Computed values

compound  space group  case  method  remark  result
alpha-quartz silica  -  B_Si–Li_i, charge -1, spin 1/2, about C1 symmetry, nucleus: B with 4 O at 1.43 to 1.50 Å and 1 Li at 2.42 Å, part of the defect, 4.84 Å from the atom with the most spin  r2SCAN on HSE06 geometries  this charge is never the stable one  ¹¹B quadrupolar coupling constant CQ -0.68 MHz; site spin magnetisation (Voronoi-cell integration) 0.000 electrons
magnesium aluminate (MgAl2O4)  Fd-3m, No. 227  spinel structure, in shear on (111) along [1-10], other stresses relaxed  r²SCAN  past the first instability in r2SCAN; on a coarse k-mesh that may miss the band edges  band-gap energy at the highest point of the r2SCAN stress–strain curve 5.11 eV
a-InGaO (In:Ga = 1:2)  -  O atom (bonded to 1 In and 2 Ga at 1.90 to 2.09 Å), defect-free, quenched sample 8  LAK on r2SCAN geometries  such values missed their lab check; a learned potential made the glass  ¹⁷O quadrupole coupling constant (C_Q) 4.60 MHz
out-diffusion of N at the tetragonal MoSi2(112) surface with Si termination  -  1.2 N atoms/nm², from its most stable site 2.15 to 4.3 Å deep to that up to 2.15 Å deep  r2SCAN+rVV10 on rescaled rev-vdW-DF2 geometries  not checked against measurements; not the effective barrier, as the route passes a lower minimum that would trap the atom  ETS − EIS without zero-point energy 0.35 eV
a Ga dangling bond (backed by two As and one O) near the interface of Al2O3 on cation-terminated In0.5Ga0.5As(001)  -  0.5 Å into the In0.5Ga0.5As from interface 1, the upper cation-terminated (001) face of In0.5Ga0.5As against Al2O3, total charge 0, reaction: among the atoms of Ga• + NH3, a step that breaks N-H and forms Ga-H and Al-O  HISS  one path at one site in one model; a more direct path may be much lower; an end point may not be fully relaxed; not checked against measurements  ETS − EIS 1.82 eV
ditungsten nitride (W2N)  I41/amd, No. 141  diffusion of interstitial vanadium  r²SCAN  -  Bader atomic charge of vanadium in the transition-state configuration 0.68 e; V magnetic moment at the saddle point 0 Bohr magnetons; relaxation volume at the saddle point 19.1 Å³; nearest vanadium-nitrogen distance at the transition state 1.97 Å; nearest vanadium-tungsten distance at the transition state 2.13 Å
clean Cu2O(111) surface  -  reaction CuCl(NH3)* + H* (on O) → Cu vacancy holding 1 H + CuCl(NH3)(g) at a top Cu atom (originally bonded to 1 O), 1.24 nm² cell  HSE06-D3(BJ)//r2SCAN+rVV10  not checked against measurements; a state may be metastable; its electronic state is in doubt  etch product desorption energy 2.59 eV
amorphous InGaZnO_x (In/Ga/Zn molar ratio 2/1/1)  -  In atom (bonded to 5 O; 2.60 Å from the defect) at interstitial H (charge -1; as H on metal; nearest metals Ga at 1.6 Å, In at 2.6 Å, Ga at 2.7 Å, Zn at 2.7 Å and Ga at 2.8 Å)  HSE06 on r2SCAN geometries  such values missed their lab check, which had only other elements; a learned potential made the glass; usually not the lowest form at this charge  quadrupole coupling constant C_Q of ¹¹⁵In -283 MHz
the reaction Rh(EtCp)(cod)* → Rh(cod)* + (EtCp)* on Rh(100)  -  cod: 1,5-cyclooctadiene  r2SCAN+rVV10//rev-vdW-DF2  this method puts whole depositions too far uphill; an adsorbed state has a lower form, perhaps behind a barrier  reaction energy for separately adsorbed reactants and products -2.76 eV
nitrogen vacancy near the Al2O3/Al0.25Ga0.75N(0001) interface  -  6.1 Å into the Al0.25Ga0.75N from interface 2, the N face, (000-1), of Al0.25Ga0.75N against Al2O3, at a site bonded to 4 Ga  HSE06  one site in one model; a metastable level; this method missed its lab check  +2/+1 CTL relative to the Al0.25Ga0.75N VBM 0.98 eV; thermodynamic transition level (+2/+1), energy below the conduction band edge of Al0.25Ga0.75N 2.74 eV; E(+2/+1) − EV, with EV of amorphous Al2O3 2.03 eV; depth of the (+2/+1) defect level below the conduction band edge of amorphous Al2O3 3.41 eV; +1/0 CTL relative to the Al0.25Ga0.75N VBM 3.40 eV; thermodynamic transition level (+1/0), energy below the conduction band edge of Al0.25Ga0.75N 0.31 eV
LiF(100) surface  -  ligand transfer F* + SiI4 → I* + SiFI3, which hands I to a top Li atom (originally bonded to 5 F), 1.18 nm² cell  transition-state theory on ωB97M-V//r2SCAN+rVV10  r2SCAN+rVV10 missed its lab check on barriers; the products lie above the transition state  log10(rate/s⁻¹) per free site, from the gas at 1 Torr and 150 °C -6.0; log10(rate/s⁻¹) per free site, from the gas at 1 Torr and 250 °C -4.9; log10(rate/s⁻¹) per free site, from the gas at 1 Torr and 350 °C -4.0; log10 of the rate constant (s⁻¹) from the adsorbed state at 150 °C 1.0; log10 of the rate constant (s⁻¹) from the adsorbed state at 250 °C 3.2; log10 of the rate constant (s⁻¹) from the adsorbed state at 350 °C 4.7
clean (001) face of TiSi2 in the C54 structure  -  C atom (in C9H24N3Ti; bonded to 3 H and N; C-N 1.47 Å; one of 2 alike) of reacted Ti(NEtMe)4 (split into C9H24N3Ti (on Si and Ti) and C3H8N (on Ti)), coverage 0.64 per nm²  RPBE ΔSCF on r2SCAN+rVV10 geometries  not checked against measurements; the thin slab distorts; the surface is metastable, as it has a lower form; other products may be lower  core-level C 1s binding-energy shift (relative to C bonded to 3 H and N in gaseous Ti(NEtMe)4, a mean over 4 such atoms, after adding the adsorbate-free surface's work function) -1.57 eV